{"formula": "AlLa₆Mg₂₂", "sg": "Fm3̄m, #225", "xc": "r²SCAN", "volume [Å3/atom]": 27.2}
{"formula": "AlAs₂K₂Na", "sg": "Ibam, #72", "xc": "HSE", "calculated energy gap [eV]": 1.95}